Simulation summary

RuLaBa2S2O4 (I4/mmm, tetragonal) was studied in r2SCAN+D3(BJ)-ATM (remark: not the ground state; doubtful: it includes the strain energy of another functional's geometry), where its formation energy referenced to the Fm-3m phases of Ba2LaRuO6 and Ba2LaRuS6 equals 121.2 meV atom⁻¹. Within DFT (LDA), a substitutional gold impurity at the titanium site (Au_Ti) in L12 Pt3Ti (11.1% Au) is found to have an electronic density of states near the Fermi level (within about 0.4 eV) of 0.474 states/eV per atom. Within DFT-HSE06, a (100) slab of CaBa2B2S6 (C2/m, monoclinic) (14.9 Å film) is found to have a calculated bandgap energy of 3.05 eV. A (110) slab of zinc peroxide (ZnO2) (Pa-3, cubic) (3.4 Å film) was studied in DFT-HSE06, where its γ_surf equals 1.12 J m-2. Within r2SCAN+D3(BJ), a substitutional nitrogen impurity at the oxygen site (N_O) (4-fold site) in Ru2CaBaO8 (P-1, triclinic) (1 in 24) (remark: doubtful: it includes the strain energy of another functional's geometry) is found to have a ΔE_sub of 2.90 eV. Within HSEsol, a (110) slab of PtRh4Ti5 (P4/mmm, tetragonal) (6.1 Å film) is found to have a calculated bandgap energy of 0.00 eV. A (100) slab of AlGa2N2P (Imm2, orthorhombic) (5.1 Å film) was studied in HISS, where its E_vac − E_CBM equals 3.68 eV. A neutral arsenic antisite on the silver site (As_Ag) in AgPd3Ca2As4 (P-4m2, tetragonal) (40-atom cell) was studied in DFT-HSE06, where its electronic density of states near the Fermi level (within about 0.4 eV) equals 0.297 states/eV per atom. A (001) slab of IrScO4 (P2_1/c, monoclinic) (10.5 Å film) was studied in r2SCAN+rVV10, where its electronic density of states near the Fermi level (within about 0.2 eV) equals 0.568 states/eV per atom. Within PET-OMat-S (machine-learned potential), a neutral cobalt antisite on the aluminum site (Co_Al) (next to 10 Al and 1 Fe) in Al12CoFe (Amm2, orthorhombic) (28-atom cell, from the pure elements) is found to have an E_form of -0.89 eV. Within HSE06@PBE, a neutral sulfur-site vacancy (V_S) (next to 4 Cd) in Cd2MgS3 (P3m1, trigonal) (24-atom cell) is found to have a calculated largest gap near EF of 1.887 eV and a calculated HOMO-LUMO gap of 1.887 eV. Al3InAs2Sb2 (Cm, monoclinic) was studied in PBEsol+D3(BJ), where its calculated bandgap energy equals 0.52 eV. Within DFT-PBEsol, a thin film exposing the (100) face of InNa4Br5 (about 14 Å thick ({310} on the underlying cubic axes)) is found to have a valence band maximum below the vacuum level of 4.10 eV. A substitutional germanium impurity at the carbon site (Ge_C) (site 3 of 5) in Ti2WSi2C5 (R3m, rhombohedral) (1 in 20) was studied in DFT-r2SCAN, where its length of lattice vector a equals 3.197 Å, its unit-cell parameter c equals 41.61 Å, its average distance from the impurity site to the 4 nearest atoms equals 2.336 Å and its volumetric strain based on volume per atom equals 2.803 %. Within DFT-PBEsol, a (001) slab of Nb2Ta3C5 (Immm, orthorhombic) (15.7 Å film) is found to have a calculated bandgap energy of 0.00 eV. Within DFT-r2SCAN, Zn3SSe2 (Cc, monoclinic) is found to have a calculated minimum vertical band gap of 2.098 eV. A substitutional lead impurity at the boron site (Pb_B) in h-boron nitride (1 in 24) was studied in r2SCAN+rVV10, where its length of lattice vector a equals 2.508 Å, its unit-cell parameter c equals 8.456 Å, its average distance from the impurity site to the 3 nearest atoms equals 2.227 Å and its volumetric strain based on volume per atom equals 30.32 %. Within DFT-HSE06, IrNi5 (P-62m) is found to have a calculated bandgap energy of 0.00 eV. Within rSCAN, a (110) slab of chalcopyrite copper gallium diselenide (I-42d, tetragonal) (5.9 Å film) is found to have a valence band maximum below the vacuum level of 5.55 eV. A substitutional platinum impurity at the nickel site (Pt_Ni) (next to 4 Cu and 8 Ni) in CuNi4Co3 (P4mm, tetragonal) (25% Pt) was studied in AM05, where its electronic density of states near the Fermi level (within about 0.4 eV) equals 1.211 states/eV per atom, its electron spin polarization in an energy window around EF equals -56.26 %, its total spin moment per cell equals 6.821 Bohr magnetons and its largest on-site spin moment equals 1.686 Bohr magnetons. A neutral cadmium-site vacancy (V_Cd) (site 8 of 8) in Cd8S4SeTe3 (P1, triclinic) (32-atom cell) was studied in DFT-HSE06, where its calculated largest gap near EF equals 1.449 eV and its calculated HOMO-LUMO gap equals 0.000 eV. Within r2SCAN+SOC, Cd substituting for Al in Ca2AlO4 (I4/mmm) (1 in 5) is found to have an electronic density of states near the Fermi level (within about 0.4 eV) of 0.526 states/eV per atom. YGe (I41/amd) was studied in PET-MAD-S 1.6 (machine-learned potential), where its atomic volume equals 23.1 Å3/atom. SnY2N (P6_3/mmc, hexagonal) was studied in DFT-r2SCAN, where its atomic volume equals 20.8 Å3/atom.